Simulation summary

Within r²SCAN, tantalum cobalt silicide (Ta4CoSi) (I422) is found to have a density of states within about 0.2 eV of the Fermi energy of 0.852 states/eV per atom.